Q: What does DFT (r2SCAN) give for Rb1 Te2 Y1 (P6<sub>3</sub>/mmc, no. 194)?
A: The net moment is 0.00 μB per atom.

Task: estimate the r2SCAN+rVV10 result for InSe (indium(II) selenide) (P-3m1, no. 164).
Answer: net moment 0.00 μB per atom

Task: estimate the B3LYP result for Ga8 N7 O16 P1 Zn16 (Pm, no. 6).
Answer: net moment 0.00 μB per atom

Task: estimate the DFT (r2SCAN) result for Ca6 O8 Ru1 (Fm-3m, no. 225).
Answer: net moment 0.00 μB per atom

Task: estimate the DFT (r2SCAN) result for Hf2Rh5Ga (Pbam).
Answer: net moment 0.00 μB per atom

Task: estimate the HSEsol result for La16 Mo7 O48 Te1 (Cm, no. 8).
Answer: net moment 0.00 μB per atom

Task: estimate the DFT (r2SCAN) result for Hf4 N5 Sc1 (I4/m, no. 87).
Answer: net moment 0.00 μB per atom

Q: What does DFT (r2SCAN) give for O3-NaTiO<sub>2</sub> (R-3m, no. 166) (remark: the magnetic order is undecided)?
A: The net moment is 0.00 μB per atom.

Task: estimate the DFT (PBEsol) result for Cr1 La31 (Pm-3m, no. 221).
Answer: net moment 0.00 μB per atom

Task: estimate the DFT (r2SCAN) result for Al3 O5 Y12 (Ia-3d, no. 230) (remark: the magnetic order is undecided).
Answer: net moment 0.12 μB per atom

Q: What does DFT (r2SCAN) give for Al1 C4 Ti6 (Cmcm, no. 63)?
A: The net moment is 0.00 μB per atom.

Task: estimate the DFT (r2SCAN) result for Mo1 Ta3 W6 (P2<sub>1</sub>/m, no. 11).
Answer: net moment 0.00 μB per atom